When the reaction Ta-O + H2O → Ta-OH + H-O of one molecule with one Ta-O bond in amorphous Ta2O5 (at one 1.85 Å bond picked for a low transition state, with the attacked Ta bonded to 5 O, and the leaving O to 2 Ta at an angle of 134° to the bond, at the transition state) is calculated with r2SCAN+rVV10 (remark: a learned potential made the glass; other bonds change too; the attacked bond doesn't fully break; a higher saddle may lie on the way), the Bader charge on the attacked Ta atom is 2.93 e, the QTAIM charge of the leaving O atom is -1.23 e, the Bader charge q of the O from the incoming molecule is -1.32 e and the AIM charge on the hydrogen atom being transferred is 0.64 e.